Calculated properties

ZrHf₄BN₄ (I4/m) by SCAN+rVV10 => density of states within about 0.2 eV of the Fermi energy 0.231 states/eV per atom
NbTiZr₂Si₄ (Pm) by r2SCAN meta-GGA => density of states within about 0.2 eV of the Fermi energy 0.419 states/eV per atom
ordered Ge₀.₅Si₃.₅C (Imm2), at 6 gigapascals by HSE06 hybrid DFT => density of states within about 0.2 eV of the Fermi energy 0.176 states/eV per atom
α-diplatinum silicide, +1% strain applied along the [110] axis by r2SCAN meta-GGA => density of states within about 0.2 eV of the Fermi energy 0.249 states/eV per atom, avg. Fermi velocity vF 10.57 10⁵ m/s, ΔE vs. the undeformed cell 1.707 meV/atom, uniaxial stress (tension positive) 3.407 GPa
AlGeTe₃ (P2₁/m) by DFT (PBEsol) => density of states within about 0.2 eV of the Fermi energy 0.367 states/eV per atom
In₃Au₃Ni₄ (P2/m) by DFT (PBEsol) => density of states within about 0.2 eV of the Fermi energy 0.545 states/eV per atom, Voigt–Reuss–Hill shear modulus 38.38 GPa, Young's modulus (Voigt–Reuss–Hill average) 105.1 GPa, isotropic Poisson ratio (VRH) 0.370, isotropic aggregate VP 3.952 km s⁻¹, polycrystalline transverse sound velocity 1.797 km s⁻¹
AlIr₄Ta₃ (P4/mmm) by HSE06 hybrid DFT => density of states within about 0.2 eV of the Fermi energy 0.443 states/eV per atom
ZrHf₄N₄ (I4/m), -1.5% (001) biaxial strain by r2SCAN meta-GGA (remark: doubtful: the average over energy may be far from the value at the Fermi level itself, and can even change the other way) => density of states within about 0.2 eV of the Fermi energy 0.422 states/eV per atom
KLiHgAs (R3m) by r2SCAN meta-GGA => density of states within about 0.2 eV of the Fermi energy 0.620 states/eV per atom, avg. Fermi velocity vF 2.970 10⁵ m/s
rocksalt lutetium bismuthide (Fm3̄m) by WC => density of states within about 0.2 eV of the Fermi energy 0.152 states/eV per atom, avg. Fermi velocity vF 7.555 10⁵ m/s
AuAg₉ (P4/m) by MVS => density of states within about 0.2 eV of the Fermi energy 0.257 states/eV per atom
A15 V3Pd (Pm-3n), +1.2% shear strain between [110] and [001] by BEEF-vdW => density of states within about 0.2 eV of the Fermi energy 1.646 states/eV per atom
GaIrCaSrO₆ (Cm), uniaxial ε_[001] = +2%, ε⊥ = 0 by r2SCAN meta-GGA (remark: doubtful: two programs disagree under PBEsol) => density of states within about 0.2 eV of the Fermi energy 0.355 states/eV per atom, spin polarization near the Fermi level -97.82 %
La4GaSnGe4 (P4/m) by r2SCAN meta-GGA (remark: doubtful) => density of states within about 0.2 eV of the Fermi energy 0.442 states/eV per atom
AgSr₅ (P4/mmm), -1% (100) biaxial strain by HSE06 hybrid DFT => density of states within about 0.2 eV of the Fermi energy 0.883 states/eV per atom, ΔE vs. the undeformed cell 0.935 meV/atom, avg. in-plane stress (+ = tension) -0.354 GPa
Nb2Sn (I4/mmm) by TPSS => density of states within about 0.2 eV of the Fermi energy 0.505 states/eV per atom, avg. Fermi velocity vF 4.388 10⁵ m/s